ωB97M-V//PBE0-D3(BJ) run on the gas-phase reaction Ir(acac)(CO)2 → Ir(CO)2 + acac, acac: acetylacetonate (remark: not checked against measurements; spin-orbit coupling is treated only roughly) finished: enthalpy of reaction at 298 K = 417.6 kJ/mol
CCSD(T)//PBE0-D3(BJ) run on gas-phase reaction CH3NCHC(CH2)OH → CH2CCHNCH2 + H2O (remark: not checked against measurements) finished: enthalpy of reaction at 298 K = 145.8 kJ/mol
CCSD(T)//PBE0-D3(BJ) run on the gas-phase reaction P(NHMe)3 → PH(NHMe)2 + HN=CH2 (remark: not checked against measurements) finished: enthalpy of reaction at 298 K = 124.1 kJ/mol
PBE0-D3(BJ)//ωB97X-D3(BJ) run on gas-phase insertion Pt(CH3)2(cod) + SiH2 → Pt(SiH2CH3)(CH3)(cod), cod: 1,5-cyclooctadiene (remark: the same calculation in ωB97M-V missed its lab check on transition metals' reaction enthalpies) finished: ΔH_rxn at 298 K = -330.4 kJ/mol
r2SCAN-D4//PBE0-D3(BJ) run on gas-phase reaction Sn(acac)2 + H2O → Sn(OH)(acac) + Hacac, acac: acetylacetonato (remark: not checked against measurements) finished: enthalpy of reaction at 298 K = 37.0 kJ/mol
ωB97M-V//PBE0-D3(BJ) run on gas-phase reaction HfCp2Me2 + HF → HfCpMe2F + CpH (remark: not checked against measurements) finished: enthalpy of reaction at 298 K = -24.3 kJ/mol, ΔG (298 K, 1 bar) = -43 kJ/mol, ΔG (500 K, 1 bar) = -55 kJ/mol, ΔG (700 K, 1 bar) = -66 kJ/mol
r2SCAN-D4//ωB97X-D3(BJ) run on insertion VOCl3(g) + SiH2(g) → VO(SiH2Cl)Cl2(g) (remark: the same calculation in ωB97M-V missed its lab check on transition metals' reaction enthalpies; a species has a lower, rearranged form) finished: ΔH_rxn at 298 K = -213.2 kJ/mol
CCSD(T)//ωB97X-D3(BJ) (ωB97X-V for some structures) run on gas-phase oxygen atom transfer reaction Ru(C6H6) + N2O → RuO(C6H6) + N2 (remark: the same calculation in ωB97M-V missed its lab check on transition metals' reaction enthalpies) finished: ΔH_rxn at 298 K = -381.8 kJ/mol
CCSD(T)//PBE0-D3(BJ) run on gas-phase reaction Ga(NMe2)3 + H2O → Ga(NMe2)2(OH) + HNMe2 (remark: not checked against measurements) finished: enthalpy of reaction at 298 K = -20.3 kJ/mol
PW6B95-D3(BJ)//ωB97X-D3(BJ) run on the gas-phase ligand exchange WOCl4 + SiH2I2 → WOCl3I + SiH2ClI (remark: not checked against measurements) finished: ΔH_rxn at 298 K = -6.4 kJ/mol
PW6B95-D3(BJ)//ωB97X-D3(BJ) run on MoO2F2 + SiH2Cl2 → MoO2ClF + SiH2ClF (gas-phase ligand exchange) (remark: not checked against measurements) finished: ΔH_rxn at 298 K = -46.3 kJ/mol
r2SCAN-D4//ωB97X-D3(BJ) run on the gas-phase protolysis Si(CH3)3(N(CH3)2) + HCOOH → Si(CH3)2(N(CH3)2)(OCHO) + CH4 finished: ΔH_rxn at 298 K = -122.0 kJ/mol
PBE0-D3(BJ)//ωB97X-D3(BJ) run on homogeneous gas-phase silylation step RhH(CO)4 + Si2H6 → Rh(SiH3)(CO)4 + SiH4 (remark: not checked against measurements) finished: ΔH_rxn at 298 K = -38.9 kJ/mol
PBE0-D3(BJ) run on gas-phase reaction Pb(OtBu)2 → Pb(OH)(OtBu) + Me2C=CH2 (remark: not checked against measurements) finished: enthalpy of reaction at 298 K = 63.7 kJ/mol, reaction entropy ΔS_r (298 K, 1 bar) = 188 J/(mol K)
ωB97M(2)//PBE0-D3(BJ) run on the gas-phase reaction Al(CH3)2I → Al(CH2)I + CH4 (remark: not checked against measurements) finished: enthalpy of reaction at 298 K = 284.6 kJ/mol
PBE0-D3(BJ) run on the gas-phase reaction WCl5 + H2 → WHCl4 + HCl (remark: not checked against measurements; spin-orbit coupling is treated only roughly) finished: enthalpy of reaction at 298 K = 77.6 kJ/mol, reaction entropy ΔS_r (298 K, 1 bar) = 45 J/(mol K)
r2SCAN-D4//PBE0-D3(BJ) run on gas-phase reaction La(NEt2)3 → La(NHEt)(NEt2)2 + C2H4 (remark: not checked against measurements) finished: enthalpy of reaction at 298 K = 86.4 kJ/mol
PBE0-D3(BJ)//ωB97X-D3(BJ) run on Rh(CH2CHCH2)3 + SiH(CH3)3 → RhH(CH2CHCH2)2 + Si(CH2CHCH2)(CH3)3 (gas-phase ligand exchange) (remark: not checked against measurements) finished: ΔH_rxn at 298 K = 13.4 kJ/mol
CCSD(T)//PBE0-D3(BJ) run on the gas-phase reaction MoHCl4 → MoCl3 + HCl (remark: not checked against measurements) finished: enthalpy of reaction at 298 K = 30.8 kJ/mol
PBE0-D3(BJ) run on the gas-phase reaction Zn(tBu)Cl → ZnHCl + Me2C=CH2 (remark: not checked against measurements) finished: enthalpy of reaction at 298 K = 84.1 kJ/mol, reaction entropy ΔS_r (298 K, 1 bar) = 161 J/(mol K)
r2SCAN-D4//ωB97X-D3(BJ) run on insertion Al(CH3)3(g) + SiH2(g) → Al(SiH2CH3)(CH3)2(g) finished: ΔH_rxn at 298 K = -240.7 kJ/mol
r2SCAN-D4//ωB97X-D3(BJ) run on gas-phase abstraction from SiH2(CH3)2 by OH to form SiH2(CH2)(CH3) and H2O finished: ΔH_rxn at 298 K = -72.9 kJ/mol
CCSD(T)//ωB97X-D3(BJ) run on TaF5 + SiH2I2 → TaF4I + SiH2FI (gas-phase ligand exchange) (remark: not checked against measurements) finished: ΔH_rxn at 298 K = -7.8 kJ/mol
r2SCAN-D4//PBE0-D3(BJ) run on the gas-phase reaction SiMe3(OMe) + NH3 → SiMe2(NH2)(OMe) + CH4 finished: enthalpy of reaction at 298 K = -67.8 kJ/mol
r2SCAN-D4//PBE0-D3(BJ) run on the gas-phase reaction BiH2(iBu) → BiH3 + Me2C=CH2 (remark: not checked against measurements) finished: enthalpy of reaction at 298 K = 78.6 kJ/mol
ωB97M(2)//PBE0-D3(BJ) run on gas-phase reaction SiMe3(NHtBu) → SiMe3(NH2) + Me2C=CH2 (remark: not checked against measurements) finished: enthalpy of reaction at 298 K = 62.3 kJ/mol
PBE0-D3(BJ) run on gas-phase reaction ZrF4 + H2S → ZrF3(SH) + HF (remark: not checked against measurements) finished: enthalpy of reaction at 298 K = 86.4 kJ/mol, reaction entropy ΔS_r (298 K, 1 bar) = 19 J/(mol K)
CCSD(T)//ωB97X-D3(BJ) run on gas-phase abstraction from AlH(CH3)2 by NH2 to form AlH(CH2)(CH3) and NH3 finished: ΔH_rxn at 298 K = -38.9 kJ/mol
PBE0-D3(BJ)//ωB97X-D3(BJ) run on gas-phase reaction CoCp(CO) + Si(OH)2(OSiH3)2 → CoH(OSi(OH)(OSiH3)2)Cp(CO), second reactant: a molecular model of a geminal silanol; surface modeled: silica (remark: not checked against measurements) finished: ΔH_rxn at 298 K = 24.3 kJ/mol
PW6B95-D3(BJ)//ωB97X-D3(BJ) run on gas-phase abstraction Ni(dmap)2 + OH → Ni(CH3N(CH3)CH2C(CH3)O)(dmap) + H2O, dmap: 1-dimethylamino-2-propoxide (remark: the same calculation in ωB97M-V missed its lab check on transition metals' reaction enthalpies) finished: ΔH_rxn at 298 K = -157.7 kJ/mol
PW6B95-D3(BJ)//ωB97X-D3(BJ) run on addition reaction RuOF4 + H2O → Ru(OH)2F4 in the gas phase (remark: not checked against measurements; spin-contaminated) finished: ΔH_rxn at 298 K = 64.7 kJ/mol
ωB97M(2)//PBE0-D3(BJ) run on the gas-phase reaction Al(hfac)(CH3)2 → Al(hfac)(CH2) + CH4, hfac: hexafluoroacetylacetonate (remark: not checked against measurements; a ground state's spin is unsure) finished: enthalpy of reaction at 298 K = 245.2 kJ/mol